Calculated properties

Crystal  Symmetry  System  Functional  Cell volume per atom [Å³/atom]
MnFePtNi₉  P4mm  (001)-plane biaxial strain: -2.4%  SevenNet-l3i5 (machine-learned potential)  11.1